Task: estimate the r2SCAN result for Dy2NpN4 (Pbam).
Answer: nearest-neighbour bond length d(Np–N) 2.02 Å and nearest-neighbour bond length d(Dy–N) 2.33 Å

Q: What does r²SCAN+rVV10 give for tetragonal BaAuSb (#109)?
A: The ε2^inter(3 eV) is 10 and the ε2^inter(5 eV) is 7.8.

Task: estimate the r2SCAN result for rhombohedral BaPtZn2 (#160).
Answer: second-order elastic constant C11 118 GPa, second-order elastic constant C12 68.9 GPa, second-order elastic constant C13 25.4 GPa, second-order elastic constant C33 83.8 GPa, second-order elastic constant C44 10.9 GPa and second-order elastic constant C14 -1.8 GPa

Q: What does r2SCAN give for rhombohedral Tm6PuO12 (#148)?
A: The Pu site magnetic moment without 4f moments is 2.05 μ_B.

Task: estimate the r2SCAN result for orthorhombic BaMg3 (#63).
Answer: formation enthalpy -0.02 eV/atom

Q: What does r2SCAN give for orthorhombic V6PtGa5 (#71)?
A: The N(EF) is 0.35 per eV per atom.

Task: estimate the r²SCAN+rVV10 result for KAgBeBr4 (P21/m).
Answer: electric field gradient (EFG) Vzz at potassium nuclei -0.78 ×10²¹ V/m², K quadrupolar asymmetry parameter ηQ 0.39, magnitude of the K quadrupole coupling constant 1.14 MHz, highest NQR transition frequency for K 0.586 MHz, electric field gradient (EFG) Vzz at silver nuclei -5.11 ×10²¹ V/m² and Ag quadrupolar asymmetry parameter ηQ 0.13

Task: estimate the r²SCAN+rVV10 result for rhombohedral Na2LiInI6 (#146).
Answer: nearest-neighbour bond length d(In–I) 2.92 Å, nearest-neighbour bond length d(Li–I) 2.94 Å and nearest-neighbour bond length d(Na–I) 3.12 Å

Task: estimate the r²SCAN+U+rVV10 result for monoclinic Ag3MnCl8 (#12).
Answer: magnetic moment 0.00 μ_B/atom

Q: What does r2SCAN give for rhombohedral Ti2V3Cr (#166)?
A: The electric field gradient (EFG) Vzz at titanium nuclei is 0.41 ×10²¹ V/m², the Ti quadrupolar asymmetry parameter ηQ is 0.00, the magnitude of the Ti quadrupole coupling constant is 2.45 MHz, the highest NQR transition frequency for Ti is 0.525 MHz, the electric field gradient (EFG) Vzz at vanadium nuclei is -0.37 ×10²¹ V/m² and the V quadrupolar asymmetry parameter ηQ is 0.65.

Q: What does r2SCAN give for tetragonal RbAcNb2O7 (#123)?
A: The electric field gradient (EFG) Vzz at rubidium nuclei is 1.83 ×10²¹ V/m², the Rb quadrupolar asymmetry parameter ηQ is 0.00, the magnitude of the Rb quadrupole coupling constant is 5.90 MHz, the highest NQR transition frequency for Rb is 2.95 MHz, the electric field gradient (EFG) Vzz at actinium nuclei is 9.69 ×10²¹ V/m² and the Ac quadrupolar asymmetry parameter ηQ is 0.00.

Q: What does r2SCAN give for monoclinic CaCoGa3 (#12)?
A: The Co 3d orbital occupancy per atom is 8.0, the centre of gravity of the occupied Co 3d states with respect to the Fermi energy is -1.93 eV, the Ga 4s orbital occupancy per atom is 1.2, the centre of gravity of the occupied Ga 4s states with respect to the Fermi energy is -6.63 eV, the Ga 4p orbital occupancy per atom is 2.4 and the centre of gravity of the occupied Ga 4p states with respect to the Fermi energy is -3.41 eV.

Q: What does r2SCAN give for tetragonal ordered Zr1.5Ti0.5Cu (#123)?
A: The N(EF) is 0.99 per eV per atom.

Task: estimate the r2SCAN result for orthorhombic CaY2S4 (#63).
Answer: atomic volume 23.8 Å³/atom

Q: What does r²SCAN + spin-orbit coupling give for orthorhombic CaAgPO4 (#63)?
A: The VB spin splitting is 0.00 meV, the linear-in-k valence-band spin-splitting parameter is 0.00 eV Å, the conduction-band spin splitting is 0.00 meV and the spin-splitting parameter α of the conduction band is 0.00 eV Å.

Task: estimate the r2SCAN result for orthorhombic La4Cu3Ag (#25).
Answer: free-carrier plasma frequency 3.17 eV, rms electron group velocity at EF 3.57 ×10⁵ m/s, ρ0λ product 19.0 ×10⁻¹⁶ Ω m², minimum unscreened plasma frequency 2.57 eV, maximum plasma frequency 3.53 eV and ρλ product along the best axis 16.1 ×10⁻¹⁶ Ω m²

Task: estimate the r²SCAN+U result for orthorhombic CoRu2O6 (#65).
Answer: logarithmic volume derivative of the magnetic moment 1.29 and bulk modulus 216 GPa

Task: estimate the r2SCAN result for cubic Ca6Pb2N (#225).
Answer: Ca 3d projected DOS at the Fermi level (states/eV per Ca atom) 0.001, Pb 6s projected DOS at the Fermi level (states/eV per Pb atom) 0.00, Pb 6p projected DOS at the Fermi level (states/eV per Pb atom) 0.008 and N 2p projected DOS at the Fermi level (states/eV per N atom) 0.00

Q: What does r²SCAN+U+rVV10 give for monoclinic InCrCl6 (#5)?
A: The maximum sphere-projected spin moment is 2.74 μ_B.

Q: What does r2SCAN give for VMo3Ga2C2 (P3m1)?
A: The CIELAB lightness is 73, the CIE a* is -1, the yellowness (b*) is -1 and the chroma (C*ab) is 1.

Task: estimate the r2SCAN result for RhPd (P3m1).
Answer: Rh 4d orbital occupancy per atom 8.1, centre of gravity of the occupied Rh 4d states with respect to the Fermi energy -3.01 eV, Pd 4d orbital occupancy per atom 9.2 and centre of gravity of the occupied Pd 4d states with respect to the Fermi energy -2.79 eV

Task: estimate the r²SCAN+rVV10 result for monoclinic zinc aluminum selenide (ZnAl2Se4) (#6).
Answer: average net Bader charge per Zn atom 0.82 e, average net Bader charge per Al atom 2.21 e and average net Bader charge per Se atom -1.31 e

Q: What does r2SCAN give for tetragonal Sr2Rh3PtSn4 (#115)?
A: The free-carrier plasma frequency is 3.99 eV, the rms electron group velocity at EF is 4.40 ×10⁵ m/s, the ρ0λ product is 14.5 ×10⁻¹⁶ Ω m², the minimum unscreened plasma frequency is 2.45 eV, the maximum plasma frequency is 4.56 eV and the ρλ product along the best axis is 11.1 ×10⁻¹⁶ Ω m².

Q: What does r2SCAN give for the Mössbauer hyperfine parameters of 193Ir in monoclinic Cs3K2IrO6 (#12)?
A: The Ir isomer shift δ (vs. Ir metal) is 1.38 mm/s.